Calculations on intermetallic Y4Sc3Pd4 (Cmc2_1) (no spin) with r²SCAN yield a density of 5.90 g/cm³, a cohesive energy of 4.67 eV/atom and a states at Fermi level of 1.037 per eV per atom.
Calculations on intermetallic RuRh3 (Pm-3m) with r²SCAN yield a density of 12.46 g/cm³, an energy above competing phases of 44 meV/atom, a cohesive energy of 5.62 eV/atom and a states at Fermi level of 1.14 per eV per atom.
With r²SCAN, we obtain for Na7Mg8Au7HfSn3Sb2O28 (P1) a density of 7.19 g/cm³, an energy above competing phases of 30 meV/atom and a cohesive energy of 4.55 eV/atom.
In experiments on SiS2 (Ibam), the density is 2020 kg/m³ (298 K). With r2SCAN+D4, we obtain for SiS2 (P21/c) a density of 2.15 g/cm³ and an energy above competing phases of 6 meV/atom.
With r²SCAN, we obtain for CoNi2OsRh2Pt4 (P4mm) a density of 16.53 g/cm³, a cohesive energy of 5.68 eV/atom and a states at Fermi level of 0.853 per eV per atom.
Calculations on MgZnBe2Te4 (Pc) with r2SCAN+rVV10 yield a density of 4.88 g/cm³, an energy above competing phases of 31 meV/atom and a cohesive energy of 3.25 eV/atom.
With r²SCAN, we obtain for CoIrGe2 (P21/m) a density of 11.41 g/cm³, an energy above competing phases of 35 meV/atom, a cohesive energy of 5.11 eV/atom and a states at Fermi level of 0.30 per eV per atom.
As measured, CsCdF3 (Pm-3m) has a density of 5.639 g/cm³ (perovskite (cubic), 298 K, X-ray). With r2SCAN+rVV10, we obtain for cubic perovskite CsCdF3 (Pm-3m) a density of 5.70 g/cm³, an energy above competing phases of -18 meV/atom and a cohesive energy of 3.73 eV/atom.
Calculations on RhCu12Ga3 (P4/mmm) with r²SCAN yield a density of 9.21 g/cm³, an energy above competing phases of 29 meV/atom, a cohesive energy of 3.91 eV/atom and a states at Fermi level of 0.27 per eV per atom.
With r²SCAN, we obtain for strontium lanthanum titanium nitride (SrLaTiN3) (C2/c) a density of 5.27 g/cm³, an energy above competing phases of -16 meV/atom and a cohesive energy of 5.73 eV/atom.
With r²SCAN, we obtain for Ca2ZrO2 (P4/nmm) a density of 4.23 g/cm³, an energy above competing phases of 117 meV/atom, a cohesive energy of 5.57 eV/atom and a states at Fermi level of 0.35 per eV per atom.
Calculations on In13CmSe21 (P1) with r2SCAN+rVV10 yield a density of 6.04 g/cm³, an energy above competing phases of 26 meV/atom and a cohesive energy of 3.47 eV/atom.
With r²SCAN, we obtain for barium indium tantalum oxide (BaIn3Ta4O12) (R-3m) a density of 7.72 g/cm³, an energy above competing phases of 71 meV/atom, a cohesive energy of 6.41 eV/atom and a states at Fermi level of 0.08 per eV per atom.
With r²SCAN, we obtain for Na3TaS4 (P-421c) a density of 3.39 g/cm³, an energy above competing phases of 23 meV/atom and a cohesive energy of 4.21 eV/atom.
With r²SCAN, we obtain for barium zirconium nitride (BaZr4N5) (C2/m) a density of 6.48 g/cm³, an energy above competing phases of 169 meV/atom, a cohesive energy of 6.49 eV/atom and a states at Fermi level of 0.31 per eV per atom.
With r²SCAN, we obtain for Mg2SeS (Pmmn) a density of 3.49 g/cm³, an energy above competing phases of 39 meV/atom and a cohesive energy of 3.76 eV/atom.
With r²SCAN, we obtain for Fe2AlB2 MAB phase (no spin) a density of 6.06 g/cm³, a cohesive energy of 5.23 eV/atom and a states at Fermi level of 0.624 per eV per atom.
With r²SCAN, we obtain for NaCu3S2 (I-42d) a density of 4.49 g/cm³, an energy above competing phases of 44 meV/atom and a cohesive energy of 3.61 eV/atom.
With r²SCAN, we obtain for lutetium tungsten carbide (LuWC2) (Fd-3m) a density of 13.42 g/cm³, an energy above competing phases of 51 meV/atom, a cohesive energy of 7.25 eV/atom and a states at Fermi level of 0.27 per eV per atom.
When ZrFe2 (Fd-3m) is measured, the density is 7.69 g/cm³. Calculations on C15 ZrFe2 (Fd-3m) with r²SCAN yield a density of 7.53 g/cm³, an energy above competing phases of -80 meV/atom, a cohesive energy of 5.21 eV/atom and a states at Fermi level of 0.60 per eV per atom.
Calculations on Sr5LaSn4O14 (Cm) with r2SCAN+rVV10 yield a density of 6.09 g/cm³, an energy above competing phases of 66 meV/atom, a cohesive energy of 5.47 eV/atom and a states at Fermi level of 0.05 per eV per atom.
Calculations on copper niobium oxide (CuNbO3) (R3c) with r²SCAN yield a density of 6.12 g/cm³, an energy above competing phases of 79 meV/atom and a cohesive energy of 5.87 eV/atom.
Calculations on strontium calcium nitride (Sr3Ca9N8) (R-3) with r2SCAN+U yield a density of 3.12 g/cm³ and an energy above competing phases of 16 meV/atom.
With r2SCAN+rVV10, we obtain for sodium barium tin oxide (Na2Ba9Sn3O4) (Cmmm) a density of 5.18 g/cm³, an energy above competing phases of 40 meV/atom, a cohesive energy of 4.07 eV/atom and a states at Fermi level of 0.07 per eV per atom.
Calculations on barium lanthanum selenide (BaLa2Se4) (I-42d) with r2SCAN+rVV10 yield a density of 6.13 g/cm³, an energy above competing phases of -11 meV/atom and a cohesive energy of 5.45 eV/atom.
With r2SCAN+rVV10, we obtain for cesium tin tungsten nitride (Cs2Sn2WN4) (R-3) a density of 5.54 g/cm³, an energy above competing phases of 107 meV/atom and a cohesive energy of 4.37 eV/atom.
Calculations on zinc beryllium oxide (ZnBeO2) (Pmc2_1) with r²SCAN yield a density of 4.85 g/cm³, an energy above competing phases of 59 meV/atom and a cohesive energy of 4.96 eV/atom.
With r2SCAN+U, we obtain for chromium vanadium oxide (CrVO4) (Imma) a density of 4.57 g/cm³ and an energy above competing phases of 41 meV/atom.
With r2SCAN+rVV10, we obtain for Zn8B12O25 (P-43m) a density of 4.32 g/cm³, an energy above competing phases of 17 meV/atom and a cohesive energy of 5.86 eV/atom.
Calculations on Li2Pd4GeSi (P4/mmm) with r2SCAN+rVV10 yield a density of 8.52 g/cm³, an energy above competing phases of -1 meV/atom, a cohesive energy of 4.36 eV/atom and a states at Fermi level of 0.42 per eV per atom.
With r2SCAN+rVV10, we obtain for cesium zinc zirconium selenide (Cs2ZnZrSe4) (Fddd) a density of 4.36 g/cm³, an energy above competing phases of 36 meV/atom and a cohesive energy of 3.90 eV/atom.
Calculations on Li3IrPd4Zn4In4 (Fm-3m) with rev-vdW-DF2 yield a density of 8.91 g/cm³, an energy above competing phases of 41 meV/atom and a states at Fermi level of 0.32 per eV per atom.